{"compound": "amorphous InGaZnO4 of low density (5.53 g/cm³)", "system": "O atom (bonded to 2 In, 1 Ga and 1 Zn; 3.94 Å from the defect) at an O vacancy holding one H (charge -1; as H on metal; the missing O was bonded to 2 In and 1 Zn; nearest metals In at 2.0 Å, In at 2.1 Å, Zn at 2.7 Å, Zn at 3.5 Å and In at 3.6 Å)", "method": "HSE06 on r²SCAN geometries", "remark": "such values missed their lab check; a learned potential made the glass; it may ionize in a larger cell; metals trap two of the electrons, and in HSE06 such forms are almost never as stable as charge +1; the sign means little, as η is near 1", "¹⁷O quadrupole coupling C_Q (eQV_zz/h) [MHz]": 2.67}
{"compound": "reaction MoSF4(g) → MoF4(g) + S(g)", "method": "ωB97M-V//ωB97X-D3(BJ)", "remark": "not checked against measurements; unsure, as CCSD(T) disagrees", "0 K bond dissociation energy [eV]": 3.43}
{"compound": "SiMe3(NMe2) adsorbed on bare bixbyite Y2O3(111)", "system": "coverage 0.52 per nm², intact", "method": "r²SCAN+rVV10", "E_def(surface) [eV]": 0.09, "adsorbate deformation energy [eV]": 0.13, "ΔE_int of the deformed adsorbate and slab [eV]": -1.58, "non-local dispersion part of the adsorption energy [eV]": -0.53}
{"compound": "the aqueous oxidation of the Si-Si bond of SiH(SiH3)2-SiH3 (a cluster model of silicon) by H2O2 with HCl", "system": "3 further explicit waters, etchant at 1 mol/L, its parts already together, one-step oxidation", "method": "ωB97M-V/C-PCM//B3LYP-D4", "remark": "this method missed its lab check; the change with temperature is unreliable", "log10(k_Eyring/s⁻¹) per bond at 80 °C with 1 mol/L pre-associated etchant": -9.6}
{"compound": "charge-compensated Y/Sc co-doped polar orthorhombic Hf0.5Zr0.5O2 (Pca2_1) with Y on 3.12% and Sc on 3.12% of cation sites and vacancies on 1.56% of O sites", "system": "stress-free, one quasi-random Hf15Zr15YScO63 cell, uniform polarization reversal with oxygen crossing the cation planes, through Pbcm", "method": "LDA", "remark": "not checked against measurements", "polarization switching barrier [meV per formula unit]": 147.8, "energy of the polarization-reversed state with respect to the starting state, for a fixed dopant arrangement [meV per formula unit]": 3.2, "c-axis spontaneous polarization, half the polarization change on switching [μC/cm²]": 66.4}
{"compound": "aqueous cleavage of the In-O bond of In(OH)2(H2O)-OSn(OH)3 (a cluster model of an oxide of In, Ga, Zn or Sn, such as IGZO or ITO) by H2O2 (keeping its O-O bond)", "system": "3 further explicit waters, etchant at 1 mol/L, a path on which the metal first binds the new group", "method": "LC-ωPBE-D3(BJ)/SMD//B3LYP-D4", "remark": "this method missed its lab check; includes the metal's uptake of water; the metal may hold too few waters; forms with a further bridge, which can be much lower, were left out", "ΔG of the product complex vs. separated reactants (25 °C) [kJ/mol]": -42.5}
{"compound": "wurtzite AlN", "space_group": "P63mc", "system": "Si on Al's site next to a vacancy of Al, charge -2", "method": "r2SCAN", "Bader charge of one N atom 1.1 Å from the defect center [e]": -2.31, "mean Bader charge on 2 N atoms at 2.4 Å from the defect centre [e]": -2.39, "mean Bader charge on 3 Al atoms at 2.6 Å from the defect centre [e]": 2.40, "Bader charge of one N atom 2.6 Å from the defect center [e]": -2.32, "Bader charge of one Al atom 2.7 Å from the defect center [e]": 2.39, "Bader charge of one N atom 2.8 Å from the defect center [e]": -2.34}
{"compound": "reconstructed hydroxylated hexagonal La2O3(0001) with OH groups after adsorption of 1.7 HF/nm²", "system": "removal of one surface atom as H2O(g), 1.20 nm² cell", "method": "rev-vdW-DF2//r²SCAN+rVV10", "remark": "not checked against measurements; a rebuilt layer, which a real surface needn't reach; an upper bound", "removal energy of the most easily removed site found, with surface species providing any ligands [eV]": 1.05}
{"compound": "Σ3 asymmetric tilt GB in fcc Cu, (7 7 -11) plane of one grain facing (-5 -5 13) of the other, tilt axis [1-10]", "method": "PBEsol", "remark": "the same calculation in r2SCAN missed its lab check; a lower structure may exist", "γ_GB [J/m^2]": 0.672}
{"compound": "bixbyite In2O3", "space_group": "Ia-3", "system": "point defect Al_In, S6-symmetric In site, neutral, 1e20 defects/cm³", "method": "r²SCAN + T-matrix and Boltzmann transport", "remark": "this method missed its lab check", "average phonon-defect scattering rate at 0.5 THz due to the mass difference only [ns⁻¹]": 0.0089, "average phonon-defect scattering rate at 1 THz due to the mass difference only [ns⁻¹]": 0.13, "average phonon-defect scattering rate at 1.5 THz due to the mass difference only [ns⁻¹]": 0.64, "average phonon-defect scattering rate at 2 THz due to the mass difference only [ns⁻¹]": 2.0, "average phonon-defect scattering rate at 3 THz due to the mass difference only [ns⁻¹]": 16, "average phonon-defect scattering rate at 4 THz due to the mass difference only [ns⁻¹]": 28}
{"compound": "the reaction AlO* → Al* + O* on Mo(111)", "method": "RPBE//rev-vdW-DF2", "remark": "the barrier may be too low, as DFT didn't follow the whole path", "E_a from the adsorbed reactant [eV]": 0.49}
{"compound": "F diffusion into the Al(111) surface", "system": "2.0 F atoms/nm², from its most stable site on the surface to that up to 2.15 Å deep", "method": "RPBE + harmonic transition-state theory on rescaled rev-vdW-DF2 geometries and vibrations", "remark": "not checked against measurements; has an imaginary mode, so a lower structure may lie near", "log₁₀(k/s⁻¹) at 200 °C": -10.3, "log₁₀(k/s⁻¹) at 300 °C": -6.4, "log₁₀(k/s⁻¹) at 400 °C": -3.7}